Calculations on monoclinic SrLaIn2 [P21/m] with r2SCAN yield a real part ε1 of the complex permittivity for 633 nm light of 0.45 and an Im(ε) at 633 nm of 18.
Calculations on monoclinic Ca2Pt2ZnSn3 [Cm] with r2SCAN yield a real part ε1 of the complex permittivity for 633 nm light of -0.04 and an Im(ε) at 633 nm of 19.
With r2SCAN, we obtain for Ba2Au3Zn4Bi [P-4m2] a real part ε1 of the complex permittivity for 633 nm light of -4.0 and an Im(ε) at 633 nm of 18.
Calculations on rhombohedral Ca3LaPd8 [R3m] with r2SCAN yield a real part ε1 of the complex permittivity for 633 nm light of -6.6 and an Im(ε) at 633 nm of 19.
Calculations on tetragonal Y2MgPt3Ga4 [P-4m2] with r2SCAN yield a real part ε1 of the complex permittivity for 633 nm light of -8.3 and an Im(ε) at 633 nm of 11.
Calculations on orthorhombic Hf2Co2In [Immm] with r2SCAN yield a real part ε1 of the complex permittivity for 633 nm light of 0.24 and an Im(ε) at 633 nm of 20.
Calculations on rhombohedral Mg2Ti2Pt3 [R3m] with r2SCAN yield a real part ε1 of the complex permittivity for 633 nm light of -5.9 and an Im(ε) at 633 nm of 20.
With r2SCAN, we obtain for YAu5 [F-43m] a real part ε1 of the complex permittivity for 633 nm light of -2.5 and an Im(ε) at 633 nm of 18.